Computed values

compound, system, method, remark, log10 of the per-bond transition state theory rate in s⁻¹ at 80 °C in 1 M etchant
Y–O bond cleavage in YF₂(H₂O)-OY(OH)₂(H₂O) (a cluster model of Y₂O₃) by HF in aqueous solution, "with 3 extra explicit water molecules and 1 M etchant, route where the new group first attaches to the metal", LC-ωPBE-D3(BJ)/SMD//B3LYP-D4, "this method missed its lab check; the change with temperature is unreliable; the metal has fewer neighbors than in many solids, so may react far more easily than its film; the metal may hold too few waters; ωB97M-V's barriers on metals are below measured ones; forms with a further bridge, which can be much lower, were left out", 6.4
aqueous-phase Si–Cl scission of Si(OH)₃-Cl by the HF₂⁻ ion, "3 additional explicit H₂O, etchant at 1 mol L⁻¹, associative reaction path", ωB97M-V/C-PCM//B3LYP-D4, this method missed its lab check; the change with temperature is unreliable, 7.7
Si–N bond cleavage by aqueous OH⁻ in the silicon nitride cluster model Si(OH)₃-NH₂, "3 additional explicit H₂O, etchant at 1 mol L⁻¹, associative reaction path", r²SCAN-D4/SMD//B3LYP-D4, this method missed its lab check; the change with temperature is unreliable; ωB97M-V's Si-N barriers are far below those from measured etch rates, 5.4
aqueous-phase Si–Si bond scission by water (aided by NH₃) in the Si(SiH₃)₂(OH)-SiH₃ cluster model of Si, "3 additional explicit H₂O, etchant at 1 mol L⁻¹, associative reaction path", LC-ωPBE-D3(BJ)/SMD//B3LYP-D4, "this method missed its lab check; the change with temperature is unreliable; rough, as its top isn't a saddle", -2.5